Calculated properties

According to r2SCAN, tetragonal LaCoNiAs2 in I-4m2 has a density of 7.65 g/cm³, an energy above competing phases of 38 meV/atom, a cohesive energy of 4.64 eV/atom and a states at Fermi level of 0.50 per eV per atom.